{"formula": "N2H4(ads) on CH3-precovered Ru(0001) with a CH3 areal density of 5.9 × 10^14 cm⁻²", "case": "surface cell area 1.02 nm²", "xc": "RPBE//rev-vdW-DF2", "remark": "the same calculation in rev-vdW-DF2 missed its lab check on clean surfaces", "adsorption energy (negative values indicate binding) [eV]": -0.28, "adsorption energy relative to that on the clean surface (positive = destabilized) [eV]": 0.50}
{"formula": "adsorbed CO on Mo(321) with preadsorbed O at 18.9 atoms/nm²", "case": "surface cell area 1.11 nm²", "xc": "RPBE//rev-vdW-DF2", "remark": "the same calculation in rev-vdW-DF2 missed its lab check on clean surfaces; the surface itself rearranges; the layer rearranges into a higher form than its reference, and a lower one may exist; an adsorbed state may be short-lived; the layer has a lower arrangement that the search missed; may include a further rebuilding of the surface", "adsorption energy (negative values indicate binding) [eV]": -0.86, "adsorption energy relative to that on the clean surface (positive = destabilized) [eV]": 0.73}